Simulation summary

gaseous BMe2(NHMe) (name: dimethyl(methylamino)borane) was studied in binary-encounter-Bethe (BEB) theory on Hartree-Fock orbitals with an ωB97M-V threshold (remark: not checked against measurements), where its total ionization cross section at an incident electron energy of 70 eV equals 12.8 Å², its total ionization cross section at an incident electron energy of 100 eV equals 12.5 Å², its total ionization cross section at an incident electron energy of 200 eV equals 9.93 Å², its total ionization cross section at an incident electron energy of 500 eV equals 5.81 Å² and its total ionization cross section at an incident electron energy of 1000 eV equals 3.52 Å².